{"compound": "(001) face of silicon (2×1 structure, rest of the surface covered with H)", "system": "band of the bend of CH bonded to C and Si (the lower in wavenumber of 2 such; one mode per cell) at the reacting site after the step C2H2(g) → C2H2* (at the two atoms of one dimer (bare Si and bare Si)), A_cell = 2.4 nm²", "method": "rev-vdW-DF2", "remark": "not checked against measurements; the product may have lower forms", "infrared intensity I_⊥ (per cell, field perpendicular to the surface plane) [km/mol]": 0.1}
{"compound": "4H-SiC", "system": "complex of a vanadium atom occupying a silicon lattice site and a phosphorus atom occupying a silicon lattice site, 4H host, C1-symmetric defect of net charge 0", "method": "PBEsol at r2SCAN's lattice", "average distance between the defect P atom and 3 neighboring C atoms [angstrom]": 1.806}
{"compound": "the reaction ScCl3* → ScCl2* + Cl* on Al/Sc-terminated Al3Sc(111) precovered with 8.6 CH3 per nm²", "system": "1.16 nm² cell", "method": "rev-vdW-DF2", "remark": "this method missed its lab check on clean surfaces' barriers; the layer rearranges into a higher form than its reference, and a lower one may exist; only an estimate, as no saddle converged", "forward barrier E_a,fwd, referenced to the adsorbed reactant [eV]": 1.62}
{"compound": "ordered Hf0.5Zr0.5O2", "space_group": "Pc", "system": "oxygen–oxygen complex (O(i)–O(i)), polar orthorhombic phase, Hf and Zr in alternate (001) planes, charge 0, at a 3-fold site of O, C1 symmetry, local vibrational mode: the highest of 2, mainly a stretch of O-O", "method": "DFT (r2SCAN)", "remark": "the structure may be metastable in r2SCAN", "normalised kinetic energy distribution (KED) weight in the mode for a neighbouring O atom 1.45 Å away from the defect's O": 0.56, "mode kinetic energy fraction on one of the two defect O atoms": 0.41}